Simulation summary

* corundum-type Ti2O3: HSE06 with spin-orbit coupling computed band gap 0.40 eV; vs measured: band gap = 0.2 eV (corundum, 298 K)
* WScSi [Pnma, #62]: DFT (r2SCAN) volume 16.8 Å³/atom
* CaPb7Zr4Ti4O24 [Fmm2]: HSE06 with spin-orbit coupling spin splitting at the conduction edge in HSE06 22 meV, linear coefficient of the conduction edge's spin splitting in HSE06 0.47 eV Å, share of Rashba's pattern in the conduction edge's spins in HSE06 91 %, share of the conduction edge's spins on one axis in HSE06 79 %, overall share of the conduction edge's spins on one axis in HSE06 79 %, valley splitting of the valence edge in HSE06 0.000 meV
* Ca5SrO6(10-1) slab [C2/m, #12]: DFT (r2SCAN) surface energy 0.74 J/m2
* Pd3Mn2(001) slab [I4/mmm, #139]: RPBE (remark: on (001), next to Pd) barrier to splitting gaseous H2 in RPBE 0.36 eV, transition-state energy for splitting H2 in RPBE 0.36 eV
* In2CuNaTe4 [I-4, #82]: r2SCAN+rVV10 binding energy of a hydrogen-like donor 11.8 meV, orbital radius of a hydrogen-like donor 54.5 Å, static permittivity that screens a point charge 11.1
* Sn2CuZr(113) slab [P4/nmm, #129]: DFT (r2SCAN) surface energy 1.10 J/m2
* GaCoTh [P-62m, #189]: DFT (r2SCAN) root-mean-square Fermi velocity 3.14 10⁵ m/s, plasma frequency along a 2.63 eV, plasma frequency along b 2.63 eV, plasma frequency along c 3.65 eV
* ZnBaGeSe4 [Ama2, #40]: r2SCAN+rVV10 shear modulus 17 GPa, Young's modulus 44 GPa
* SnNbTi2 [Fm-3m, #225]: DFT (r2SCAN) volume 17.8 Å³/atom
* TiP2S6 [Fdd2]: r2SCAN+rVV10 (remark: no self-trapped carrier was found) hole self-trapping energy 0.00 eV
* Ti2CN(10-14) slab [R-3m, #166]: DFT (r2SCAN) (remark: on (10−14), with the saddle 0.15 eV below the gas) barrier to splitting gaseous H2O in r2SCAN 0.00 eV
* Y2Ge2O7(132) slab [C2/m, #12]: DFT (r2SCAN) surface energy 1.16 J/m2
* BiErSr2O6(111) slab [P2_1/c, #14], on: cation: DFT (r2SCAN) (remark: with the NH3 split) adsorption energy of NH3 on a metal or metalloid ion -1.38 eV
* Sr6YCrB6O18 [R-3, #148]: HSE06 (on a learned potential's structures, which DFT didn't relax again where its forces were small, with any size correction from that potential's own relaxations, and in HSE06's lattice) migration barrier for interstitial Cu along the easiest path, by HSE06 0.687 eV
* gamma-Ni(110) slab: DFT (r2SCAN) work function 4.49 eV; vs measured: work function = 5.04 eV (fcc, single crystal, (110) face, photoemission)
* La2MgSnO6 [P21/c]: DD-r2SCANH with spin-orbit coupling excess of the least direct gap over the band gap by DD-r2SCANH 0.23 eV
* W5Ge3(101) slab [I4/mcm, #140]: DFT (r2SCAN) work function 4.57 eV
* cubic Co3O4, native oxygen interstitial (O_i): r2SCAN+U binding energy of one added O atom -2.04 eV, volume that one added O atom takes up 8.7 Å³, change of the cell's net moment with one O atom added 0.00 μB, size of the change of volume on adding one O atom 8.7 Å³
* LaAg2Ga3 [P6/mmm]: DFT (r2SCAN) shear modulus 38 GPa, Young's modulus 100 GPa
* BeZn4S5 [I-4m2, #119]: DFT (r2SCAN) density 3.87 g/cm³, energy above competing phases 22 meV/atom, cohesive energy 3.45 eV/atom
* InCd2CuS4 [I-42m, #121]: r2SCAN, averaged at 300 K, over all directions mean hole mass 1.25 mₑ
* Zr2ON2 [C2/m, #12]: r2SCAN+rVV10 density 6.21 g/cm³, energy above competing phases 48 meV/atom, cohesive energy 7.28 eV/atom
* Sn4Cu8Sr3(11-22) slab [P6_3mc, #186]: DFT (r2SCAN) surface energy 0.91 J/m2